Calculated properties

Sb2SSeTe (C2/m, monoclinic); rVV10; lowest optical phonon at the zone centre (negative if imaginary) 40.71 cm⁻¹
AlGa2 (P4/mmm, tetragonal), In-for-Ga substitution (In(Ga)), 1 in 36; SG4; density of states within about 0.4 eV of the Fermi level 0.394 states/eV per atom
Co7Hf4Ge6 (Im-3m, cubic), Cd-for-Ge substitution (Cd(Ge)), 16.7% Cd; OFR2; density of states within about 0.4 eV of the Fermi level 0.549 states/eV per atom
ordered Hf0.5Zr0.5Sb0.5As0.5 (P6_3mc, hexagonal), Ti-for-Zr substitution (Ti(Zr)), 1 in 8; r2SCAN; lattice constant a 3.909 Å; lattice constant c 13.21 Å; mean distance from the doped site to its 6 nearest neighbours 2.756 Å; change in volume per atom -0.815 %
PtPd5GeSi2 (Amm2); r²SCAN+SOC; density of states within about 0.2 eV of the Fermi level 0.199 states/eV per atom
ordered In0.5Ga0.5P (Cmmm, orthorhombic); HSE06; volume 24 Å³/atom
RuMoNb6 (I4/mmm, tetragonal), (100) surface, 11.3 Å film; r2SCAN; work function 4.4 eV
Zr6NO (R-3, rhombohedral); r²SCAN+rVV10; density of states within about 0.4 eV of the Fermi level 0.631 states/eV per atom
BaPtZn3 (Cmc21), (110) surface, 8.1 Å film; r2SCAN; mean distance to the nearest neighbour 2.609 Å; distance between the film's outermost nuclei 7.441 Å; shortest distance between two atoms 2.451 Å
Ge3Si2C (I-4m2, tetragonal); LDA; density of states within about 0.2 eV of the Fermi level 0.048 states/eV per atom; shear modulus (Hill average) 74.00 GPa; Young's modulus (Hill average) 180.3 GPa; elastic constant C11 208.4 GPa; elastic constant C12 40.23 GPa; elastic constant C13 67.50 GPa
Al4Co5W (P4/mmm, tetragonal), (101) surface, 10.9 Å film; HSE06; theoretical band gap 0.0 eV
C15 NbCo2 (Fd-3m), Mg substituting for Nb, 1 in 8; r2SCAN; lattice constant a 6.776 Å; mean distance from the doped site to its 16 nearest neighbours 2.831 Å; change in volume per atom 4.650 %
Ir5Mo4Mg (P4/mmm, tetragonal), (110) surface, 7.8 Å film; r²SCAN+rVV10; work function 4.8 eV
HfTi3C2N2 (P4/mmm); vdW-DF3-opt2; density of states within about 0.4 eV of the Fermi level 0.320 states/eV per atom
Al3Zn2LiNi3Sc3 (Imm2, orthorhombic); PET-OMat-S (machine-learned potential); volume 15 Å³/atom
Ga3Y5 (C2/m, monoclinic), neutral Y vacancy (V(Y)) (site 3 of 4), 32-atom cell, Y-rich; HSE06 (remark: doubtful: it includes the strain energy of another functional's geometry); defect formation energy 3.1 eV
NiPdSi2 (P2_1/m, monoclinic); LDA; density of states within about 0.4 eV of the Fermi level 0.297 states/eV per atom
PtRh2 (I4/mmm, tetragonal), (100) surface, 8.1 Å film; r2SCAN; density of states within about 0.2 eV of the Fermi level 1.753 states/eV per atom
ZnPd6Cr (Pmmm, orthorhombic); PBEsol; lattice constant a 3.849 Å; lattice constant b 3.850 Å; lattice constant c 7.649 Å
Mg4Pd2Sn5 (P2/m), Ga substituting for Sn (site 2 of 3), 1 in 15; HSE06; density of states within about 0.4 eV of the Fermi level 0.311 states/eV per atom
SnNbTi2 (Ama2, orthorhombic), neutral Sn-on-Ti antisite defect (Sn(Ti)) (site 2 of 2), 32-atom cell; r²SCAN-L; density of states within about 0.4 eV of the Fermi level 1.179 states/eV per atom
MgVO3 (Cmcm), Ti substituting for V, 1 in 6; DD-PBE0 (remark: doubtful); theoretical widest gap near the Fermi level 5.059 eV
SrCa5S6 (C2/m); HSE06; theoretical smallest direct gap 4.033 eV; hole mass (harmonic mean over directions) 0.500 m_e
Sc3TeSe (P2_1/m, monoclinic), (010) surface, 5.8 Å film; TASK; theoretical band gap 0.0 eV
TaZrSi (I4/mmm, tetragonal), (001) surface, 21.9 Å film; PBEsol; surface energy 2.0 J/m2
Ni2PTe2 (P6_3/mmc, hexagonal), Fe-for-Ni substitution (Fe(Ni)), 1 in 12; PET-OMat-S (machine-learned potential) (remark: doubtful: it includes the strain energy of another functional's geometry); substitution energy 0.2 eV
MoNiCu2 (P4mm), (110) surface, 7.3 Å film; LDA; work function 4.7 eV
NaPrS2 (Fddd); PBEsol; largest spin moment on one atom 1.913 μB
Ba3SrNb2O9 (P-3m1); SCAN0; theoretical widest gap near the Fermi level 5.534 eV; theoretical gap between filled and empty levels 5.534 eV
Pt4S3Se3Te2 (P1), As substituting for Te (site 1 of 2), 1 in 4; SevenNet-l3i5 (machine-learned potential) (remark: doubtful: it includes the strain energy of another functional's geometry); substitution energy 0.4 eV
Mg2Zn2TeSe3 (Cm); PBE0-1/3; theoretical band gap 3.1 eV
W3TaS4Se4 (Cm, monoclinic); GFN1-xTB (tight binding); density of states within about 0.4 eV of the Fermi level 0.348 states/eV per atom